LiLa4AuO8 (Cmmm, orthorhombic), hole carriers | HSE06+SOC (remark: The holes are so heavy that they may hop rather than move in bands, which the calculation assumes) | Seebeck coefficient at 900 K (doping 1e+18 per cm³): 846 μV/K | Seebeck coefficient at 900 K (doping 1e+19 per cm³): 647 μV/K | Seebeck coefficient at 900 K (doping 1e+20 per cm³): 449 μV/K | Seebeck coefficient at 900 K (doping 1e+21 per cm³): 251 μV/K
BeAs2 (P21/c, monoclinic), hole carriers | r2SCAN+SOC (remark: The undoped crystal's own electrons and holes change the coefficient by 10 μV/K or more up to 10¹⁸ per cm³ at 900 K, and the second set's often at heavier doping and lower temperature too. Those values hang on the gap, and on giving electrons and holes the same relaxation time. r2SCAN usually makes a gap too narrow. HSE06 gives these bands a gap of 1.40 eV) | Seebeck coefficient at 900 K (doping 1e+18 per cm³): 518 μV/K | Seebeck coefficient at 900 K (doping 1e+19 per cm³): 422 μV/K | Seebeck coefficient at 900 K (doping 1e+20 per cm³): 230 μV/K | Seebeck coefficient at 900 K (doping 1e+21 per cm³): 81 μV/K
Sb2Se2S (R3m, rhombohedral), conduction electrons | HSE06+SOC | Seebeck coefficient at 900 K (doping 1e+18 per cm³): -161 μV/K | Seebeck coefficient at 900 K (doping 1e+19 per cm³): -294 μV/K | Seebeck coefficient at 900 K (doping 1e+20 per cm³): -154 μV/K
BaSr2ZrO5 (Immm, orthorhombic), conduction electrons | HSE06+SOC | Seebeck coefficient at 900 K (doping 1e+18 per cm³): -689 μV/K | Seebeck coefficient at 900 K (doping 1e+19 per cm³): -491 μV/K | Seebeck coefficient at 900 K (doping 1e+20 per cm³): -297 μV/K | Seebeck coefficient at 900 K (doping 1e+21 per cm³): -123 μV/K
Ca3W2N6 (I4/mmm, tetragonal), conduction electrons | HSE06+SOC | Seebeck coefficient at 900 K (doping 1e+18 per cm³): -3 μV/K | Seebeck coefficient at 900 K (doping 1e+19 per cm³): -3 μV/K | Seebeck coefficient at 900 K (doping 1e+20 per cm³): -4 μV/K | Seebeck coefficient at 900 K (doping 1e+21 per cm³): -17 μV/K
WO(P2O7) (C2/m, monoclinic), conduction electrons | HSE06+SOC | Seebeck coefficient at 900 K (doping 1e+18 per cm³): -768 μV/K | Seebeck coefficient at 900 K (doping 1e+19 per cm³): -569 μV/K | Seebeck coefficient at 900 K (doping 1e+20 per cm³): -371 μV/K | Seebeck coefficient at 900 K (doping 1e+21 per cm³): -171 μV/K
C6H8AgIN2 (P-1, triclinic), conduction electrons | r2SCAN+SOC | Seebeck coefficient at 900 K (doping 1e+18 per cm³): -728 μV/K | Seebeck coefficient at 900 K (doping 1e+19 per cm³): -530 μV/K | Seebeck coefficient at 900 K (doping 1e+20 per cm³): -331 μV/K | Seebeck coefficient at 900 K (doping 1e+21 per cm³): -135 μV/K
ZnGeN2 (P21/c, monoclinic), conduction electrons | r2SCAN+SOC | Seebeck coefficient at 900 K (doping 1e+18 per cm³): -436 μV/K | Seebeck coefficient at 900 K (doping 1e+19 per cm³): -244 μV/K | Seebeck coefficient at 900 K (doping 1e+20 per cm³): -91 μV/K